Computed values

## V(110) deposited on orthorhombic perovskite-structured YAlO3(100)
r2SCAN+rVV10 results
equilibrium interfacial distance d_0: 1.43 angstrom